Calculated properties

crystal, space group, system, functional, remark, mean atomic volume [A^3/atom]
hexagonal TiNbCo6, #187, -, r2SCAN, doubtful, 11.7
rhombohedral Sn2SiC, #160, under 4 GPa, rVV10, -, 20.0